Calculated properties

Compound & System & Theory & Remark & Result \\
\hline
clean (111) surface of copper & reaction [C2H5S]* + HfCp(NMe2)3 → NMe2* + [C2H5S]Hf(C5H5)(NMe2)2 (HfCp(NMe2)3 = (cyclopentadienyl)tris(dimethylamido)hafnium) at a full inhibitor layer of ethanethiol (bound by EtSH → C2H5S* + ½ H2; 6.1 per nm²), cell footprint 1.48 nm² & r²SCAN+rVV10 & a surface atom is drawn up, over an unknown barrier; an inhibitor lifts off the surface, over an unknown barrier; an unconfirmed saddle & reacting Hf-S distance at the transition state 2.53 Å; reacting Hf-N distance at the transition state 3.25 Å; reacting N-Cu distance at the transition state 1.94 Å; reacting S-Cu distance at the transition state 2.33 Å \\
a-HfO$_2$ (6.7 OH/nm²) & reaction [C4H9S]* + Hf(NEtMe)4 → NEtMe* + [C4H9S]Hf(NEtMe)3 (Hf(NEtMe)4 = tetrakis(ethylmethylamido)hafnium) at a full inhibitor layer of butanethiol (bound by BuSH + OH* → C4H9S* + H2O; 3.3 per nm²), less one molecule per cell,, cell footprint 1.19 nm² & r²SCAN+rVV10 & an unconfirmed saddle; one patch of a glass that a learned potential made & reacting Hf-S distance at the transition state (shorter of two) 2.65 Å; reacting Hf-S distance at the transition state (longer of two) 3.56 Å; reacting N-Hf distance at the transition state (shorter of two) 2.13 Å; reacting N-Hf distance at the transition state (longer of two) 3.41 Å \\